DFT results

crystal, symmetry, case, functional, remark, result
Nd2GeO5, P21/c, -, r2SCAN meta-GGA, -, average volume per atom 14.5 A^3/atom
orthorhombic NiPd4O5, Cccm, -, r2SCAN+U, -, ρ 7.70 g cm⁻³; ΔE vs. competing phases 32 meV/atom; total DOS at the Fermi energy 0.04 per eV per atom
tetragonal NaLi3Cu2Sn2, I-42d, -, r2SCAN meta-GGA, -, heat of formation -0.24 eV/atom
Ag2Ti2VO6(PO4), P21, -, r2SCAN+rVV10, -, ρ 4.78 g cm⁻³; ΔE vs. competing phases 25 meV/atom; cohesive energy per atom 5.73 eV/atom
monoclinic Y2AlTeSeBr3Cl2, C2, -, r2SCAN meta-GGA, -, ρ 3.54 g cm⁻³; ΔE vs. competing phases 27 meV/atom; cohesive energy per atom 4.22 eV/atom
Cs2K4Pd3C6, C2/m, -, r2SCAN meta-GGA, -, bulk modulus K 35 GPa
trigonal MgCdS2, P3m1, -, HSE06 hybrid DFT, -, calculated electronic band gap 2.60 eV
monoclinic Na2Mg3F8, C2/m, -, r2SCAN+rVV10, -, average volume per atom 12.2 A^3/atom
PbB6, Pm-3m, -, r2SCAN meta-GGA, -, bulk modulus K 157 GPa
Sr7Pb2Be6Ti8O31, P2, -, "at 0 K, r2SCAN", -, largest linear electro-optic coefficient at constant strain 58.42 pm/V; constant-strain EO figure of merit n³r in the most favorable direction 697.1 pm/V; highest ratio of constant-strain n³r to relative permittivity along the field 6.32 pm/V
Fe4Co8Ga3Ge, R-3m, -, r2SCAN meta-GGA, -, modulus of rigidity 105 GPa; Young's modulus of elasticity 269 GPa
hexagonal ditungsten trinitride, P63/mmc, -, "a learned potential, on a structure that the potential relaxed and DFT didn't", -, "mean atomic volume of the structure optimised with a machine-learned potential and not with DFT 10.90 A^3/atom; E_f (MLIP energy and geometry, not DFT-relaxed) 0.008 eV/atom; ML-potential decomposition energy (negative if stable, structure relaxed by the potential and not by DFT) 384 meV/atom"
HfTaC2, R-3m, -, "Meep, on r2SCAN", -, contrast for dense lines and spaces on the mask 96.9 %; best focus (BF) difference between two pitches on the photomask 5.1 nm
rhombohedral Be5Se4S, R3m, temperature: 300, "Boltzmann equation in PET-MAD, on a structure that the potential relaxed and DFT didn't", -, "average lattice thermal conductivity at room temperature from the Boltzmann transport equation with a machine-learned potential 66.13 W m-1 K-1; lattice contribution to the thermal conductivity at room temperature, maximum over all directions (Boltzmann transport, machine-learnt potential) 77.59 W m-1 K-1; smallest principal value of the MLIP-based BTE lattice thermal conductivity tensor at room temperature 43.21 W m-1 K-1; lattice thermal conductivity anisotropy ratio κ_max/κ_min at room temperature (BTE, machine-learned potential) 1.80; MLIP-BTE average κ_lat at room temperature with no isotope scattering 107.30 W m-1 K-1; avg. phonon linewidth/frequency (300 K, BTE, ML potential) 0.23 %"
Pt3Pb2Sb, Cmcm, -, r2SCAN+rVV10, -, ρ 14.39 g cm⁻³; ΔE vs. competing phases -10 meV/atom; cohesive energy per atom 4.87 eV/atom; total DOS at the Fermi energy 0.36 per eV per atom
triclinic In6SnO7(OH)7, P1, -, r2SCAN meta-GGA, -, Young's modulus of elasticity 162 GPa
tetragonal OsBeGe, I4mm, (211) surface, r2SCAN meta-GGA, may be polar, surface energy σ 2.21 J/m2
rhombohedral Li3MnAl3O8, R-3m, -, r2SCAN+U, -, heat of formation -2.81 eV/atom
orthorhombic AgSi2As3, Cmc21, -, HSEsol, -, total magnetic moment per atom 0.00 Bohr magnetons per atom
tetragonal HgCdBe2Te4, I-42m, -, r2SCAN meta-GGA, -, total magnetic moment per atom 0.00 Bohr magnetons per atom
LuCuO2, R-3m, temperature: 300, Boltzmann equation in PBEsol, -, "mean κL at room temperature (BTE, PBEsol) 13.89 W m-1 K-1; lattice thermal conductivity along the least conductive direction at room temperature (BTE, PBEsol) 12.99 W m-1 K-1; lattice thermal conductivity anisotropy κ_max/κ_min at room temperature (PBEsol, BTE) 1.21; average fractional linewidth Γ/ω at room temperature from the phonon BTE with PBEsol force constants 2.09 %; κC/(κP + κC) at room temperature (PBEsol phonon BTE) 0.83 %"
tetragonal Al2Te5, I4/m, -, r2SCAN+rVV10, -, ρ 5.14 g cm⁻³; ΔE vs. competing phases -9 meV/atom; cohesive energy per atom 3.22 eV/atom
trigonal Ti2Ta2C3Cl2, P-3m1, -, DFT-LDA, -, total magnetic moment per atom 0.00 Bohr magnetons per atom
ScGeSe3, P-31m, -, HSE06 hybrid DFT, -, calculated lowest direct bandgap 1.68 eV
tetragonal BaAu2O2, I41/amd, -, r2SCAN meta-GGA, -, heat of formation -1.27 eV/atom
hexagonal TiRe3Ru2B9, P-62m, -, r2SCAN meta-GGA, -, heat of formation -0.36 eV/atom
MgNbB4, Pmma, -, r2SCAN meta-GGA, -, average volume per atom 9.2 A^3/atom
orthorhombic Sc3S4, Cmmm, -, DFT (PBEsol), -, bulk modulus K 79 GPa
orthorhombic MgCoAl4, Pmma, -, r2SCAN meta-GGA, -, ρ 3.31 g cm⁻³; ΔE vs. competing phases 24 meV/atom; cohesive energy per atom 3.70 eV/atom; total DOS at the Fermi energy 0.25 per eV per atom
monoclinic OsSiTe, P21/c, (100) surface, r2SCAN+rVV10, -, surface energy σ 1.42 J/m2
trigonal Ag2Mg2CdTe4, P-3m1, -, r2SCAN+rVV10, -, total magnetic moment per atom 0.00 Bohr magnetons per atom
rhombohedral Mg3CdS4, R-3m, temperature: 300, r2SCAN+rVV10, -, "lattice contribution to the thermal conductivity at room temperature, maximized over direction (Boltzmann equation, r2SCAN functional) 4.35 W m-1 K-1; directionally averaged lattice thermal conductivity κl at room temperature for a monoisotopic composition (Peierls–Boltzmann equation, r2SCAN) 3.93 W m-1 K-1; Γ_4ph/Γ_total of heat-carrying phonons at room temperature (r2SCAN, BTE) 11.2 %; phonon MFP at 50% of cumulative κL at room temperature from the Boltzmann transport equation with r2SCAN 5.9 nm; lattice thermal conductivity along the a axis at room temperature from the Boltzmann transport equation with r2SCAN 4.35 W m-1 K-1; r2SCAN lattice thermal conductivity κL in the b direction at room temperature from the phonon Boltzmann equation 4.35 W m-1 K-1"